| Compound | Symmetry | Case | Theory | Remark | Result |
|---|---|---|---|---|---|
| the reaction Ni(acac)2* → Ni(CH3C(O)CHC(CH2)O)(acac)* + H* on Ni/Si-terminated NiSi(111) precovered with 2.6 H per nm² | - | 1.54 nm² cell, acac: acetylacetonate | r²SCAN+rVV10//rev-vdW-DF2 | the same calculation in rev-vdW-DF2 missed its lab check on clean surfaces' barriers | intrinsic activation energy of the surface step, from the adsorbed reactant 1.23 eV |
| AlH(hfac) adsorbed on Al/Cu-terminated θ-CuAl2(101) | - | hfac: hexafluoroacetylacetonate | r²SCAN+rVV10//rev-vdW-DF2 | the same calculation in rev-vdW-DF2 missed its lab check | formation energy referenced to solid Al and gas-phase H2O, CH4, HF and H2 7.23 eV |
| (In, Nb) co-doped BaZrO3 perovskite (1 In and 1 Nb on Zr sites per 8 f.u.) | - | stress-free P-1 structure, most stable ordering found, pseudocubic frame with a ≤ b ≤ c | LDA | not checked against measurements; its symmetry isn't settled | a-axis length 4.125 Å; lattice parameter b 4.136 Å; lattice constant c 4.145 Å; cell volume divided by the number of formula units 70.72 Å³; average bond angle at the anions bridging octahedra 171.8 °; largest cell-angle deviation Δθ_max from 90° 0.1 ° |
| β-Si3N4 | - | substitutional C impurity at the Si site, N↑ − N↓ equivalent to 1 μB at q = -3 and 0 μB at q = -4 | HISS | one charge is never the lowest (negative U); it has rearranged away from the named sites; the same atoms are lower as another defect; an unsure charge correction; such values missed their lab check | vertical photoionization energy for electron emission from charge state -4 3.06 eV; vertical emission energy for radiative hole capture at charge state -4 3.57 eV |
| hydroxylated monoclinic HfO2(001) surface (7.6 bridging OH/nm²) | - | surface Hf atom (bonded to 6 O, and to O of the adsorbate; 1.1 Å below the adsorbate-free surface's top heavy atom) beside intact adsorbed iPrOH, θ = 0.95 nm⁻² | r²SCAN+rVV10 | - | shortest Hf–O bond length 1.98 Å; longest Hf-O bond distance 2.25 Å; interatomic distance of the Hf-O bond (substrate to adsorbate) 2.34 Å |
| P incorporated on an interfacial Sc lattice site in a commensurate Al3Sc(111)/Ru(0001) heterostructure | - | areal solute density 1/0.87 nm⁻², commensurate 3:13 surface cells, θ = 16.1°, ε(Ru) = 2.7%, 2.7% | RPBE | not checked against measurements; an idealized interface, with no sites tried inside the Ru; the solute relaxes over 1 Å off that site | ΔE_seg for the lowest-energy segregation site, bulk Al3Sc substitutional reference (negative = attractive) -1.71 eV |
| TaC | Fm-3m | suspended (111)-oriented film, 0.39 nm in thickness,, 3-atomic-layer slab, Ta termination on both surfaces, 300 K, current ∥ [10-1] | PBEsol on rescaled r²SCAN geometries | not checked against measurements | conductance per unit width in the ballistic limit (Fermi energy shifted by -0.2 eV) 6.36 G₀/nm; conductance per unit width in the ballistic limit (Fermi energy shifted by -0.1 eV) 5.75 G₀/nm; conductance per unit width in the ballistic limit (Fermi energy shifted by +0.1 eV) 5.32 G₀/nm; conductance per unit width in the ballistic limit (Fermi energy shifted by +0.2 eV) 4.54 G₀/nm |
| GaN(10-10) with all outermost Ga and N atoms singly capped by F and H respectively | - | etch step *GaF + *NH + HF(g) + HF(g) → *GaF-F + *NH-H + HF(g) (HF splitting its H-F bond over GaF and NH, with a second HF as the proton's relay), in-plane cell area of 0.99 nm² | r²SCAN+rVV10 | not checked against measurements; a higher saddle may lie on the way; a lower path may exist; the saddle covers only a later part of the step | energy barrier from the adsorbed reactants to the transition state 2.15 eV; transition-state energy relative to the separated reactants 0.90 eV |